Calculated properties

amorphous oxide of In and Zn in the atomic ratio 1:2, H atom (of a hydroxyl; nearest O at 1.060 and 1.42 Å; its O has Zn at 1.89 Å (which has 4 O), Zn at 1.94 Å (4 O), Zn at 2.05 Å (4 O)) at interstitial H (charge +1; as a hydroxyl; nearest metals Zn at 2.4 Å, Zn at 2.4 Å, Zn at 2.5 Å, Zn at 2.6 Å and In at 2.6 Å) by LAK on r2SCAN geometries (remark: such values missed their lab check, which had only other elements; a learned potential made the glass) -> nuclear quadrupole coupling constant C_Q of ²H 0.085 MHz, η (EFG) 0.10
amorphous oxide of In and Ga in the atomic ratio 1:2, O atom (neighbours Ga at 1.83 Å (which has 4 O), In at 2.12 Å (5 O), In at 2.26 Å (6 O)), quenched sample no. 5, free of defects by LAK ΔSCF on r2SCAN geometries (remark: not checked against measurements; a learned potential made the glass) -> E_B(O 1s) − ⟨E_B(O 1s, defect-free film)⟩ 0.30 eV
α-cristobalite SiO2(101) with 4.9 single silanols per nm², band of the symmetric C-H stretch of CH3 bonded to C (3 modes per cell) at the reacting site after the step O-H* + Hf(OEt)4 → O-Hf(OEt)3* + EtOH, 1.6 nm² cell by rev-vdW-DF2 (remark: not checked against measurements; the product may have lower forms) -> surface-normal component of the infrared intensity per cell 130 km/mol
an extra O atom in amorphous Hf41Si11N48, mean over cells, at the most stable site by DFT-r2SCAN (remark: a most stable site has a host atom moved to another place, and a lower one may have been missed; a learned potential made the glass) -> O–host nearest-neighbor distance 2.07 Å, CN of O 3.7
C (Fd-3m), defect pair of a substitutional Al atom and H at an interstitial site (Al(C)–Hᵢ), total magnetization (μB): 1 for q = -1, 0 for q = -2 by HISS (remark: the pair isn't bound at some charges; such barriers missed their lab check, and real ones can be far lower) -> classical electron capture barrier at charge -1 from the configuration coordinate diagram 0.09 eV, Marcus-theory energy barrier to electron capture, initial charge -1 0.12 eV
hydroxylated m-ZrO₂(-111) slab with 4.5 bridge-bonded OH per nm² of surface, C atom (bonded to 2 H, C and Zn) of intact adsorbed ZnEt2, 0.75 nm⁻² coverage by r2SCAN ΔSCF on r2SCAN+rVV10 geometries (remark: its lab check passed, but had no case like this; a bond of the surface opens) -> BE(C 1s) relative to E_vac of the surface prior to adsorption (single-line experimental calibration) 287.96 eV
amorphous GeS2, one NH3 molecule, at one cell's lowest site, centred 2.14 Å from the nearest atom of the undisturbed glass, closest contact N to Ge 1.99 Å, at rest by r2SCAN+rVV10 (remark: a learned potential made the glass; bonds of the glass change) -> 7th highest harmonic frequency of the guest (host atoms fixed) 810 1/cm, 8th highest harmonic frequency of the guest (host atoms fixed) 790 1/cm, 9th highest harmonic frequency of the guest (host atoms fixed) 460 1/cm, 10th highest harmonic frequency of the guest (host atoms fixed) 270 1/cm, 11th highest harmonic frequency of the guest (host atoms fixed) 240 1/cm, 12th highest harmonic frequency of the guest (host atoms fixed) 200 1/cm
magnesium diffusion in the Ir lattice by DFT-r2SCAN (remark: this method missed its lab check) -> diffusion activation energy Q, including any defect formation 4.26 eV
alpha-GaN, defect pair of a Li dopant on a Ga site and a S dopant on a N site (Li(Ga)–S(N)), total magnetization (μB): 2 for q = +1, 1 for q = 0 by DFT-r2SCAN (remark: one charge would lose its carrier to a band) -> ΔQ (+1/0) 1.44 amu^½ Å, largest atomic displacement between the +1 and 0 charge states 0.15 Å
the reaction Rh(EtCp)(cod)* → Rh(EtCp)* + cod* on Rh(111) precovered with 5.7 CO per nm², 1.57 nm² cell, cod: 1,5-cyclooctadiene by optB88-vdW//rev-vdW-DF2 (remark: the same calculation in rev-vdW-DF2 missed its lab check on clean surfaces' barriers; the barrier may be too high, as the path starts above the reactants' lowest state; any barrier to entering the layer is left out; DFT didn't follow the whole path) -> transition-state energy referenced to the vapor-phase reactant -0.91 eV
Al at the Σ3 (111)[1-10] symmetric tilt grain boundary in bcc W, substituting for W, 5.75 solute atoms per nm² by PBEsol+SOC + Landauer transport (remark: the same calculation in r2SCAN missed its lab check on pure metals' clean boundaries; the solute changed the boundary's structure; may not be converged) -> impurity-induced excess boundary resistance (resistance × area) 0.81 fΩ m², RA 2.25 fΩ m², mean electron reflection probability 64.1 %, ballistic Landauer conductance per unit area 0.2847 ×10¹⁵ S/m²
t-KNbO₃(001) (space group P4mm) between Ru-terminated RuAl(001) electrodes in short circuit, 16 cation planes thick, ending in NbO2 below and KO above, CsCl-type RuAl strained to fit the film, abrupt single-domain model, polarized away from the top interface, at the interface that the polarization points away from by r2SCAN+rVV10 (remark: not checked against measurements; the electrode is strained by up to 5.8%) -> areal density of O(film)–Ru(electrode) contacts 6.3 per nm², shortest distance from a film oxygen atom to an electrode ruthenium atom 1.91 Å, average O(film)–Ru(electrode) contact distance 1.91 Å, areal density of K(film)–Ru(electrode) contacts 31.7 per nm², shortest distance from a film potassium atom to an electrode ruthenium atom 2.69 Å, average K(film)–Ru(electrode) contact distance 3.42 Å
thermal ALD of CuAl2 on Al/Cu-terminated θ-CuAl2(101) from Cu(P(CH3)3)Cp, then AlH3(N(CH3)3), doses: 10 Pa for 2 s then 100 Pa for 10 s, with 5 s purges by a mean-field microkinetic model on r2SCAN+rVV10//rev-vdW-DF2 (worse than guessing on published processes) (remark: this model missed its lab check; the precursor already loosens a ligand as it lands; the model has no sink for the precursor's carbon, so any that stays limits growth; saturation is unsure, as dense layers rebuild the surface; unlimited, CVD-like growth from an endless supply of gas, off the film's composition, with solid C favoured; the amount may depend on the film's assumed reach; the co-reactant alone keeps depositing its own metal) -> net growth per cycle (GPC) of Al at 300 °C 1.2e+07 atoms/nm², net growth per cycle (GPC) of Cu at 300 °C 40 atoms/nm², net growth per cycle (GPC) of Al at 400 °C 1.1e+07 atoms/nm², net growth per cycle (GPC) of Cu at 400 °C 37 atoms/nm²
fluorinated monoclinic ZrO2(-111), with 18.0 F per nm², reaction Zr* + NMe3(g) → Zr(NMe3)* at a top Zr atom (originally bonded to 6 F; already out on the surface, 6.4 Å from its lattice site), in a rebuilt form of the surface, 1.33 nm² cell by HSE06-D3(BJ)//r2SCAN+rVV10 (remark: not checked against measurements; the surface has many rebuilt forms, and lower ones may exist; the surface is metastable, as it has a lower form) -> reaction energy of ligand uptake -1.75 eV
gaseous IrCp(vtms), name: (cyclopentadienyl)(vinyltrimethylsilane)iridium by ωB97M-V//ωB97X-D3(BJ) -> E(cation, optimized) − E(cation, neutral geometry) -0.29 eV
gas-phase electron-impact dissociative ionization TiCl₃(O₂CH) + e⁻ → O₂CH⁺ (rearranged) + TiCl₃ + 2e⁻ by CCSD(T)//ωB97X-D3(BJ) (remark: not checked against measurements; some of this molecule's thresholds have a large triples correction) -> thermodynamic threshold (T = 0 K) 11.74 eV
Re (P6₃/mmc), Au impurity by optB86b-vdW on r2SCAN geometries (remark: the same calculation in r2SCAN missed its lab check on differences between solutes) -> equilibrium activation energy for diffusion by the vacancy mechanism, relative to its most stable site 4.92 eV
RuAl (Pm-3m), K dopant on a Ru site (K(Ru)) by DFT-r2SCAN (remark: not checked against measurements; may not be converged with the cell's size) -> heat of solution of potassium (references: bulk K and bulk Ru) 5.56 eV
clean c-TaN(100) with a distorted structure, N atom (bonded to 2 C and Zr) of intact adsorbed Zr(NEtMe)4, 0.65 nm⁻² coverage by RPBE ΔSCF on r2SCAN+rVV10 geometries (remark: not checked against measurements; the thin slab distorts; the surface is metastable, as it has a lower form; the slab is probably too thin, so it may be 0.4 eV off; the hole is probably overscreened in this small cell; a charge-transfer final state, so the main line may lie higher) -> core-level N 1s binding-energy shift (relative to N bonded to 2 C and Zr in gaseous Zr(NEtMe)4, after adding the adsorbate-free surface's work function) -0.69 eV
Pd₂Si (P-62m), Re dopant on a Si site (Re(Si)), most stable of the symmetry-inequivalent sites by optB86b-vdW on r2SCAN geometries (remark: not checked against measurements) -> heat of solution of rhenium (references: bulk Re and bulk Si) 4.32 eV
4H-SiC (P6₃mc), Bi dopant on a Si site (Bi(Si)), 4H polytype, +1 charge state at the silicon h site by PBEsol (partly with r2SCAN force constants) + T-matrix (remark: not checked against measurements; the defect's scattering is probably a little low; a charged defect's resonance can depend on the cell's size; from a small supercell, whose images affect the defect strongly) -> lowest frequency of resonant phonon scattering, identified from phase shifts, sharp or broad 3.4 THz
aqueous [WO(C6H4O2)(C6H5O2)2], octahedral, singlet, ligand bound by 4 phenolic O and 1 phenolic OH, protonated at coordinated phenolic O and phenolic O; ligand, in any protonation state: catecholate by ωB97M-V/SMD//B3LYP-D4 with 12 explicit outer waters -> sum of IAO charges on the outer-shell water molecules 0.08 e
IrO₂ (P4₂/mnm), rutile-type structure, uniaxial tension along [001], other stresses relaxed by DFT-r2SCAN (remark: run without spin, though a magnetic state lies lower at the highest stress) -> E_strain at tensile strain ε = 1% 1.8 meV/atom, E_strain at tensile strain ε = 2.5% 10.9 meV/atom, E_strain at tensile strain ε = 5% 43.5 meV/atom, E_strain at tensile strain ε = 7.5% 96.3 meV/atom, E_strain at tensile strain ε = 10% 167.2 meV/atom, E_strain at tensile strain ε = 12.5% 253.2 meV/atom
hydrogen-passivated Si(100)-2×1 surface with a single H on every dimer atom, C atom (in C7H9Mn; bonded to H, 2 C and Mn; one of 4 alike) of the adsorbed product of the step Si-H* + Mn(EtCp)2 → Si-Mn(EtCp)* + EtCpH, 0.85 nm⁻² coverage by r2SCAN ΔSCF on r2SCAN+rVV10 geometries (remark: not checked against measurements; the free molecule's spin state is unsure; the product may have lower forms) -> C 1s core-level shift with respect to C bound to 4 H atoms in gaseous CH₄ -1.39 eV, initial-state C 1s chemical shift referenced to C bonded to 4 H atoms in the free CH₄ molecule 1.48 eV, electronic relaxation part of the carbon 1s XPS shift, referenced to C attached to 4 H in CH₄ vapour -2.87 eV
pristine Al(111), ordered monolayer of the carboxylic acid C13H23F3O2 (R-COOH → RCOO* + ½ H2, R = 12,12,12-trifluorododecyl), grafting density 3.63 molecules/nm², 1 per simulation cell by rev-vdW-DF2 -> number of gauche defects in the tails 0 per cell, mean molecule–substrate bond count 2 per molecule, average distance from the adsorbate's O to the surface Al atoms it is bonded to 1.92 Å
Si-rich a-SiN:H with 13 at.% H (Si₅₂N₅₆H₁₆ model), reaction Si-H + NH3 → Si-NH2 + H2 of one molecule with one Si-H bond, cleavage of one 1.48 Å bond chosen for a low-lying transition state, between an attacked Si bonded to 1 H and 3 N and a leaving H bonded to 1 Si by rev-vdW-DF2 on r2SCAN+rVV10 geometries (remark: barely checked against measurements; the glass is a bond-switching model; other bonds change too; probably about 0.2 eV too low, to judge by coupled cluster on molecules; includes the molecule's move from another atom, where it may react more easily; a higher saddle may lie on the way) -> ΔE‡ relative to the molecule's lowest minimum beside the bond 1.39 eV
ZrSi2 (Cmcm), B migration by the interstitial mechanism, at rest B takes a site of Si and pushes that atom out by r2SCAN+rVV10 on rescaled r2SCAN geometries (remark: not checked against measurements; an unconverged hop may be higher) -> migration energy E_m along [001] excluding zero-point energy 1.16 eV, diffusion barrier along [001] with r2SCAN zero-point correction 1.15 eV
ZrSiO₄ (I4₁/amd), defect pair of an Al dopant on a Si site and the O vacancy (Al(Si)–V(O)), charge 0, spin 1/2, about Cs symmetry, nucleus: Al with 3 O at 1.71 to 1.72 Å, part of the defect and with the most spin by r2SCAN on HSE06 geometries -> e²qQ/h of ²⁷Al 13.4 MHz, Voronoi spin population of the atom 0.392 electrons
reaction Ni(dmap)* + H* → Ni* + Hdmap* on Al-terminated NiAl(100), Hdmap: 1-dimethylamino-2-propanol, dmap: 1-dimethylamino-2-propoxide by optB88-vdW//rev-vdW-DF2 (remark: this method puts whole depositions too far uphill) -> reaction energy for separately adsorbed reactants and products 1.86 eV
β-Si₃N₄(0001) surface with 6.0 NH₂ and 6.0 NH groups per nm², Si atom (in Cl4Si2; bonded to Cl and Si, and to N of the surface) of the adsorbed product of the step N-Si(SiCl3)Cl2* + H → N-Si(SiCl3)Cl* + HCl (earlier: Si2Cl6 binds at N-H and loses Cl as HCl; SiCl3 = trichlorosilyl), 0.67 nm⁻² coverage by PBEsol ΔSCF on r2SCAN+rVV10 geometries (remark: its lab check passed, but had no case like this; the product may have lower forms; less sure, as electrons probably drifted into a level that the hole pulls down) -> BE(Si 2p3/2) relative to E_vac of the surface prior to adsorption (single-line experimental calibration) 105.30 eV, binding energy offset of the silicon 2p3/2 photoemission peak from the substrate's own peak 0.75 eV
α-Al2O3 (R-3c), H on O's site, charge -2, 1 unpaired electron, H relaxed off the site, like an interstitial beside a vacancy by DFT-HSE06 -> H self-force constant along the softest principal axis 3.8 eV/Å², intermediate principal on-site spring constant k_mid of hydrogen 7.7 eV/Å², maximum principal value of the onsite force-constant tensor Φ_ii of the hydrogen atom 10.9 eV/Å²
Ge(110), with one H on each top Ge atom, after replacing 0.7 H per nm² by Br, reaction H(surface) + HBr(g) → Br(surface) + H2(g), 1.36 nm² cell by rev-vdW-DF2//r2SCAN+rVV10 (remark: r2SCAN+rVV10 missed its lab check on metals) -> mean differential reaction energy over the range from zero to this coverage -0.93 eV